Computed values

WF6 on C-type (bixbyite) In2O3(111) after fluorination to 10.1 F per square nanometre, molecular adsorption, coverage 0.56 nm⁻² | r2SCAN+rVV10 (remark: one of several forms of this termination; a bond of the surface opens) | Bader charge on the adsorbate (net, positive for electron loss): -0.12 e | adsorption-induced vacuum level shift: 0.00 eV
c-BN, Si in an interstitial position, defect charge +2, carrier-phonon scattering not included | PBEsol (partly with r2SCAN force constants) + T-matrix and Boltzmann transport (remark: the same calculation in r2SCAN missed its lab check on dopants that give free carriers; the defect's scattering is probably a little low; from a small supercell, whose images affect the defect strongly) | phononic thermal conductivity at 300 K with 1 × 10¹⁷ defects per cubic centimeter: 862 W/(m·K) | phonon heat conductivity for 1 × 10¹⁸ defects per cubic centimetre at 300 K: 811 W/(m·K) | lattice heat conductivity for 1 × 10¹⁹ defects per cubic centimeter at 300 K: 575 W/(m·K) | phononic thermal conductivity at 300 K with 1 × 10²⁰ defects per cubic centimeter: 229 W/(m·K)
amorphous Ga2O3, O atom (bonded to 3 Ga at 1.88 to 1.95 Å), quenched structure 6, no defects | r2SCAN with semicore states (remark: such values missed their lab check; a learned potential made the glass) | electric quadrupole coupling constant C_Q of the O-17 nucleus: 5.64 MHz
cubic diamond (C), complex formed by a substitutional Be impurity and a substitutional Sn impurity, charge -1, spin 1/2, about C3v symmetry, nucleus: C with 4 C at 1.54 to 1.57 Å, 2.4 Å from the atom with the most spin, mean of 3 alike | r2SCAN on HSE06 geometries (remark: in a test radical the isotropic part was over 25% off the all-electron value) | isotropic ¹³C hyperfine coupling constant: 21.1 MHz | b(¹³C) (where A∥ = a + 2b): 0.78 MHz
aqueous cleavage of the Hf-N bond of Hf(NH2)3-NHHf(NH2)3 (a cluster model of a nitrogen-rich nitride of Hf) by F⁻, 3 added explicit waters, c(etchant) = 1 mol/L, via initial addition of the new group to the metal | ωB97M-V/SMD//B3LYP-D4 (remark: this method missed its lab check; another path, with a much lower barrier, may be taken instead; the metal has fewer neighbors than in many solids, so may react far more easily than its film; the metal may hold too few waters; ωB97M-V's barriers on metals are below measured ones; forms with a further bridge, which can be much lower, were left out) | Gibbs energy of activation at 25 °C taken as the largest increase from the reactants or any preceding minimum: 56.0 kJ mol⁻¹ | log10 k (Eyring, per bond, k in s⁻¹, 25 °C, 1 M etchant): 3.0
interfacial Sn in the Rh(111)/N-TiN(111) coincidence interface (N-terminated TiN), preferred site, area per solute 1.00 nm², surface cell ratio 16:13, relative rotation 13.9°, residual TiN strain -0.4% / -0.4% | r2SCAN meta-GGA (remark: an idealized interface, with no sites tried inside the TiN) | nearest Rh neighbor distance of the Sn solute: 2.70 angstrom | QTAIM charge of the Sn solute: 0.94 e | Voronoi polyhedral volume of the Sn solute atom: 14.4 Å^3
TiAl [P4/mmm, No. 123], L1₀, uniaxial tension along [101], other stresses relaxed | r2SCAN meta-GGA (remark: run without spin, though a magnetic state lies lower at the highest stress) | volume change at 13.8% tensile strain: 5.5 % | volume change at 15% tensile strain: 5.7 % | volume change at 17.5% tensile strain: 5.3 %
wurtzite GaN [P63mc], Mn on Ga's site next to P on N's site, charge +2, spin 1, about C3v symmetry, nucleus: Ga with 4 N at 1.91 to 2.02 Å, 2.96 Å from the atom with the most spin, mean of 3 alike | r2SCAN on HSE06 geometries (remark: the isotropic part lacks core polarization; in a test radical the isotropic part was over 25% off the all-electron value) | Fermi contact term for ⁶⁹Ga: 32.5 MHz | Ga-69 dipolar hyperfine constant A_dip (A∥ = A_iso + 2A_dip): 2.87 MHz
β-phase Si3N4(0001) with surface group densities of 6.0 nm⁻² (NH2) and 6.0 nm⁻² (NH), reaction Fe(CO)5 → Fe(CO)4* + CO (neutral ligand's displacement), 1.50 nm² surface cell | transition-state theory on HSE06-D3(BJ)//r2SCAN+rVV10 (remark: not checked against measurements) | log10 of the surface reaction rate constant in s⁻¹, starting from the adsorbed state, at 300 °C: -0.7 | log10 of the surface reaction rate constant in s⁻¹, starting from the adsorbed state, at 400 °C: 1.4
Co in place of one Ru atom 2.3 Å below the Ru(10-11) surface | rev-vdW-DF2 (remark: this method missed its lab check on pure metals; its moment differs between functionals, so its structure may too; a lower magnetic state may have been missed; reference state: a lower magnetic state may have been missed) | E_seg (vs. equivalent site 4.4 Å deep, negative when this site is preferred): 0.06 eV
amorphous mixed oxide of indium, gallium and zinc in the atomic proportions 2:3:1, In atom (bonded to 6 O at 2.12 to 2.30 Å), quenched structure 6, no defects | r2SCAN with semicore states (remark: such values missed their lab check, which had only other elements; a learned potential made the glass) | ¹¹⁵In NQCC (C_Q): 173 MHz
amorphous Ga-Zn oxide (Ga:Zn = 1:2), O atom (bonded to 4 Zn; 3.11 Å from the defect) at an O vacancy (charge +2; the missing O was bonded to 2 Ga and 2 Zn; nearest metals Zn at 2.1 Å, Ga at 2.2 Å, Ga at 2.5 Å, Zn at 2.6 Å and Zn at 3.1 Å) | LAK on r2SCAN geometries (remark: such values missed their lab check; a learned potential made the glass; includes a lasting rearrangement of the glass) | electric quadrupole coupling constant C_Q of the O-17 nucleus: 1.82 MHz
gas-phase dissociative electron attachment e⁻ + AsH(NEt2)2 → As(NEt2)2⁻ + H | r2SCAN-D4//ωB97X-D3(BJ) (remark: not checked against measurements) | thermodynamic threshold (T = 0 K): 1.90 eV
an extra N atom in amorphous Ti35Al15N50, mean over cells, without zero-point energy | RPBE on rescaled r2SCAN geometries (remark: not checked against measurements; a learned potential made the glass) | ΔE_sol per atom from N2(g) at the lowest-energy site: -1.50 eV
amorphous In-Ga oxide (In:Ga = 2:1), O atom (neighbours Ga at 1.88 Å (which has 4 O), In at 2.13 Å (5 O), In at 2.23 Å (5 O), In at 2.53 Å (6 O); 1.82 Å from the defect) at an O vacancy (charge +2; the missing O was bonded to 1 In and 2 Ga; nearest metals Ga at 2.1 Å, Ga at 2.2 Å, In at 2.3 Å, Ga at 3.2 Å and In at 3.5 Å), 1 eV broadening, energy scale calibrated to ZnO's measured peak | r2SCAN with half a core hole (remark: such values missed their lab check; a learned potential made the glass) | X-ray absorption onset E_onset at the O K edge (0.25 Mb criterion): 531.96 eV | O K-edge XAS intensity-weighted average energy (IWAE, 528–548 eV): 538.42 eV | photon energy of the 1st of 2 absorption maxima at the oxygen K edge: 534.2 eV | energy of the 2nd of 2 maxima in the oxygen K-edge X-ray absorption spectrum: 537.6 eV
gaseous Al(SH)2, name: bis(sulfanyl)aluminium | binary-encounter-Bethe (BEB) theory on G0W0 levels//ωB97X-D3(BJ) (remark: not checked against measurements) | total ionisation cross section σ_ion for 10 eV electrons: 0.295 Å² | total ionisation cross section σ_ion for 12 eV electrons: 1.31 Å² | total ionisation cross section σ_ion for 15 eV electrons: 3.35 Å² | total ionisation cross section σ_ion for 20 eV electrons: 6.50 Å² | total ionisation cross section σ_ion for 30 eV electrons: 10.1 Å² | total ionisation cross section σ_ion for 50 eV electrons: 12.1 Å²
hydroxylated monoclinic HfO2(-111) slab carrying 2.3 bridging and 2.3 terminal OH groups per square nanometer, gain peak (mostly the C-H stretch of CH bonded to two C and Ru; the higher in wavenumber of 2 such) in the infrared difference spectrum (after less before, reacting groups only, field normal to the surface, 20 cm-1 line width) of the step O-H* + Ru(EtCp)(dmpd) → O-Ru(EtCp)* + Hdmpd (dmpd = 2,4-dimethylpentadienyl), cell area 1.3 nm² | r2SCAN+rVV10 (remark: such values missed their lab check in r2SCAN+rVV10; the product may have lower forms) | harmonic frequency ω: 3220 cm⁻¹
fivefold site of GaF3(01-12), ligand transfer F* + SiHCl(CH3)2 → H* + SiFCl(CH3)2, which hands H to a top Ga atom (originally bonded to 5 F), 2.01 nm² surface cell | rev-vdW-DF2//r2SCAN+rVV10 (remark: r2SCAN+rVV10 missed its lab check on barriers; a lower path may exist) | intrinsic activation energy (relative to the adsorbed reactant): 0.88 eV | transition state energy with respect to the separated reactants: -0.14 eV | reverse barrier from the adsorbed products: 0.69 eV
a regular Hf-O bond near the interface of HfO2 on Si(001), 1.7 Å into the amorphous HfO2 from interface 1, the upper (001) face of Si against HfO2, total charge 0, reaction: among the atoms of Hf-O + HF, a step that breaks Si-O, O-Hf, O-H and Hf-F and forms Si-F, O-H and O-Hf | r2SCAN+rVV10 (remark: one path at one site in one model; an end point may not be fully relaxed; not checked against measurements) | energy change of the reaction (products minus reactants): 1.50 eV
Cu(CF3C(O)CC(CF3)O)(vtms) adsorbed on Al/Cu-terminated η2-CuAl(001) (axes b < c < a), vtms: vinyltrimethylsilane, SiC5H12 | rev-vdW-DF2 (remark: this method missed its lab check) | formation energy with respect to solid Cu and gas-phase CH4, SiH4, H2O, HF and H2: 10.50 eV
reaction HF* → F* + H* on Si-terminated IrSi(011) (axes b < a < c) precovered with 10.2 F per nm², surface cell area 1.57 nm² | optB88-vdW//rev-vdW-DF2 (remark: the same calculation in rev-vdW-DF2 missed its lab check on clean surfaces' barriers; the surface itself rearranges; the layer rearranges into a lower form than its reference; an adsorbed state may be short-lived; the layer has a lower arrangement that the search missed; counts from the reactant's rearranged layer; the search may have missed a lower arrangement of the layer; may include a further rebuilding of the surface) | activation energy from the adsorbed reactant: 0.86 eV
GaSb (space group F-43m) doped with 2.7×10²⁰ cm⁻³ Be occupying 1.56% of the Ga sublattice, ordered doping with neutral centers, lattice parameters constrained to undoped r2SCAN+rVV10 values, excluding spin-orbit coupling | TASK on r2SCAN geometries (remark: not checked against measurements) | calculated bandgap of the undoped material: 0.906 eV
gas-phase protolysis Ir(CH2CHCHCH2)Cp + HI → Ir(CH2CHCHCH2)I + CpH | r2SCAN-D4//ωB97X-D3(BJ) (remark: the same calculation in ωB97M-V missed its lab check on transition metals' reaction enthalpies) | molar reaction enthalpy ΔrH at T = 298 K: 73.2 kJ mol⁻¹
amorphous mixed oxide of indium, gallium and zinc in the atomic proportions 2:1:3, O atom (neighbours Zn at 1.85 Å (which has 3 O), Zn at 1.93 Å (4 O), In at 2.07 Å (5 O); 3.37 Å from the defect) at an O vacancy (charge +2; the missing O was bonded to 1 Ga and 3 Zn; nearest metals Zn at 2.3 Å, Zn at 2.4 Å, Zn at 2.6 Å, Ga at 3.0 Å and Zn at 3.4 Å) | r2SCAN meta-GGA (remark: such values missed their lab check; a learned potential made the glass) | electric quadrupole coupling constant C_Q of the O-17 nucleus: 4.58 MHz | EFG asymmetry parameter η: 0.33
H_i defect in amorphous In-Ga oxide, cation ratio In:Ga = 1:5, model 1 (180 atoms/cell) | HSE06 + transition-state theory with r2SCAN prefactors (remark: a learned potential made the glass; the activation energy is too high, to judge by measurements) | log10 of the defect diffusion coefficient in cm²/s for charge state +1 at 100 °C: -20.0
antipolar orthorhombic (Pbca) Hf0.5Zr0.5O2 with N on 3.12% of the anion sites and compensating vacancies on 1.56% of the O sites, clamped to the polar phase's (111) plane at 0% biaxial strain, in its own lowest orientation, one quasi-random Hf16Zr16O61N2 cell | HSE06 on r2SCAN+rVV10 geometries (remark: not checked against measurements) | HOMO offset relative to the polar Pca2_1 film, with levels aligned at the anions: 0.03 eV | CBM relative to the polar Pca21 film's CBM, anion-aligned: 0.03 eV
the reaction Hf(HBr)(NH)Br3* → Hf(NH)Br3* + HBr* on Hf/N-terminated HfN(100) | rev-vdW-DF2 (remark: this method missed its lab check; freeing the products takes more than this barrier; only an estimate, as no saddle converged; a reactant or product has no intact minimum) | activation energy from the adsorbed reactant: 0.26 eV
the reaction 1/2 AlH3(N(CH3)3)(g) + 1/2 [Cu(Me-amd)]2(g) → Cu(s) + 1/2 AlH2(Me-amd)(g) + 1/2 HMe-amd(g) + 1/2 N(CH3)3(g), HMe-amd: N,N'-dimethylacetamidine, Me-amd: N,N'-dimethylacetamidinate | RPBE//rev-vdW-DF2 (remark: this method missed its lab check, putting depositions too far uphill) | electronic reaction energy ΔEr: -0.96 eV | ΔrG at 200 °C, pi = 1 bar for every gas: -1.42 eV | ΔrG at 300 °C, pi = 1 bar for every gas: -1.52 eV | ΔrG at 400 °C, pi = 1 bar for every gas: -1.62 eV
zinc-blende Ge0.5Si0.5, Fe replacing Si, ordered approximant, q = -2 defect with 4 unpaired e⁻, 1E20 defects/cc, free-carrier scattering not included | PBEsol (partly with r2SCAN force constants) + T-matrix and Boltzmann transport (remark: the same calculation in r2SCAN missed its lab check on dopants that give free carriers; leaves out scattering by the defect's spin or reorientation; the real, disordered material conducts heat much less well; sensitive to a small gap between the defect's levels) | average phonon-defect scattering rate at 0.5 THz due to force-constant changes only: 0.049 ns⁻¹ | average phonon-defect scattering rate at 1 THz due to force-constant changes only: 0.96 ns⁻¹ | average phonon-defect scattering rate at 1.5 THz due to force-constant changes only: 10 ns⁻¹ | average phonon-defect scattering rate at 2 THz due to force-constant changes only: 110 ns⁻¹ | average phonon-defect scattering rate at 3 THz due to force-constant changes only: 84 ns⁻¹ | average phonon-defect scattering rate at 4 THz due to force-constant changes only: 77 ns⁻¹
dissociation of adsorbed CHCHCHCHC to adsorbed CHCHC and C2H2 on Si-terminated HfSi(210) (lattice constants b < c < a) | r2SCAN+rVV10//rev-vdW-DF2 (remark: the same calculation in rev-vdW-DF2 missed its lab check; a much lower path may exist) | activation energy from the adsorbed reactant: 1.69 eV
uncovered W(110) surface, reaction SiCl4 → SiCl3* + Cl* (dissociative adsorption), 1.13 nm² surface cell | r2SCAN+rVV10 (remark: other bonds change too) | change in the product's energy relative to the separated reactants on including ZPE: -0.01 eV
ScAl [Pm-3m, No. 221], Pt replacing Sc, chemical potentials bounded by the elemental phases or spontaneous vacancy formation, competing compounds not considered | PBEsol on r2SCAN geometries (remark: not checked against measurements; may not be converged with the cell's size) | Pt impurity formation energy in the Sc-rich limit, referenced to bulk Pt: -0.65 eV | Pt impurity formation energy in the Al-rich limit, referenced to bulk Pt: -1.59 eV